{"compound": "orthorhombic Fe₆Co₆NiPd", "space_group": "Amm2", "method": "DFT-PBEsol", "mean distance from Ni to its 14 nearest neighbours [Å]": 2.675}
{"compound": "monoclinic Ru₃CuNiAl₅", "space_group": "Pm", "method": "DFT (r2SCAN)", "mean distance from Ni to its 14 nearest neighbours [Å]": 2.713, "mean distance from Cu to its 14 nearest neighbours [Å]": 2.748}
{"compound": "triclinic W₄Mo₄CoNi", "space_group": "P1", "method": "DFT (r2SCAN)", "mean distance from Ni to its 14 nearest neighbours [Å]": 2.865}